{"compound": "NaZnSb (sodium zinc antimonide)", "space_group": "P4/nmm", "system": "+1.5% (001) biaxial strain", "method": "r2SCAN", "DOS near E_F (about ±0.2 eV) [states/eV per atom]": 0.097, "E_strain [meV atom⁻¹]": 2.573, "mean in-plane stress σ_∥ (positive = tensile) [GPa]": 1.148}
{"compound": "Ti3CoPt2Si3", "space_group": "P3m1", "system": "-2% biaxial strain in the (0001) plane", "method": "OFR2", "DOS near E_F (about ±0.2 eV) [states/eV per atom]": 0.497}